Task: estimate the r²SCAN+rVV10 result for the band of the O-H stretch of hydrogen-bonded OH bonded to Si (the lower in wavenumber of 2 such; one mode per cell) at the reacting site before the step O-H* + SiMe3(NEt2) → O-SiMe2(NEt2)* + CH4 on a-SiO₂ terminated by OH at an areal density of 4.1 nm⁻² (1.5 nm² cell) (remark: one small patch, and a learned potential made the glass).
Answer: average interatomic distance in the bonds that stretch 0.978 Å, bond-parallel Cartesian force constant k_∥ between the two bonded atoms 41.0 eV/Å² and H···O hydrogen-bond length 1.68 Å

Task: estimate the rev-vdW-DF2 result for the band of the Ge-H stretch of GeH bonded to three Ge (one mode per cell) at the reacting site after the step AsH3(g) → AsH2* + H* (at the two atoms of one dimer (bare Ge and bare Ge)) on clean Si(001)-2×1, with its top two layers of Ge (2.4 nm² cell) (remark: the product may have lower forms).
Answer: average interatomic distance in the bonds that stretch 1.555 Å